Calculated properties

orthorhombic HgTa2O6 in Imm2
functional: GAM
effective mass of electrons: 0.68 m_0

monoclinic LaYSc2Ge2O10 in C2
functional: r2SCAN meta-GGA
effective mass of electrons: 0.49 m_0

tetragonal CaAl2Se4 in I-4
functional: DFT-LDA
effective mass of electrons: 0.22 m_0

Na2SnGeI6 in R3
functional: HISS
remark: doubtful
effective mass of electrons: 0.50 m_0

Cu2Ga2STe3 in C2
functional: DFT-LDA
effective mass of electrons: 0.05 m_0

tetragonal ordered ZnS0.2Te0.8 in I-4
functional: r2SCAN meta-GGA
effective mass of electrons: 0.12 m_0

monoclinic Ca2Zn2S3Se in Pm
functional: DFT (PBEsol)
effective mass of electrons: 0.37 m_0

orthorhombic TiSi2C3 in Pmm2
functional: r2SCAN meta-GGA
remark: doubtful
effective mass of electrons: 0.53 m_0